Simulation summary

r2SCAN+rVV10 predicts that MoF6 adsorbed on bare Co(0001) (coverage 1.19 per nm², intact) (remark: this method missed its lab check; at best metastable, as a reacted form is lower in r2SCAN+rVV10) has an adsorption energy, negative when adsorption is favourable of -1.83 eV.

ωB97M-V//r2SCAN+rVV10 predicts that RuCp2 adsorbed on α-cristobalite SiO2(101) with 4.9 F per nm² (undissociated, 0.61 molecules/nm²) (remark: not checked against measurements) has an adsorption energy, negative when adsorption is favourable of -0.50 eV.

ωB97M-V//r2SCAN+rVV10 predicts that SiMe3(OEt) adsorbed on diamond(100)-(2×1), with one H on each dimer atom (coverage 0.99 per nm², intact) (remark: not checked against measurements) has an adsorption energy, negative when adsorption is favourable of -0.61 eV.

r2SCAN+rVV10 gives BCl3 adsorbate on a clean RuAl(110) substrate (undissociated, 1.00 molecules/nm²) (remark: this method missed its lab check; at best metastable, as a reacted form is lower in r2SCAN+rVV10) an adsorption energy, negative when adsorption is favourable of -0.85 eV.

rev-vdW-DF2//r2SCAN+rVV10 gives SiMe3(NEt2) adsorbed on hydroxylated α-Al2O3(0001), with 15.3 bridging OH per nm² (coverage 0.73 per nm², intact) (remark: not checked against measurements) an adsorption energy, negative when adsorption is favourable of -0.71 eV.

r2SCAN+rVV10//rev-vdW-DF2 predicts that IrCl3/IrSi(011), Si-terminated, axes b < a < c (remark: the same calculation in rev-vdW-DF2 missed its lab check; a bond is so stretched that an adsorbate may be little more than its pieces; some starts fell apart, so it may be short-lived) has a surface binding energy of the adsorbate, Eb (negative if bound) of -4.98 eV and a formation energy (reference species: Ir(s), HCl(g), H2(g)) of -1.67 eV.

r2SCAN+rVV10 predicts that HNMe2 adsorbed on Ru(0001), with a quarter layer of O in hcp hollows (2×2) (undissociated, 0.99 molecules/nm²) (remark: not checked against measurements) has an adsorption energy, negative when adsorption is favourable of -1.67 eV.

RPA@PBEsol//r2SCAN+rVV10 predicts that (dimethylamino)silane on clean Mo(110) (undissociated, 0.89 molecules/nm²) (remark: not checked against measurements; at best metastable, as a reacted form is lower in r2SCAN+rVV10) has an adsorption energy, negative when adsorption is favourable of -2.82 eV.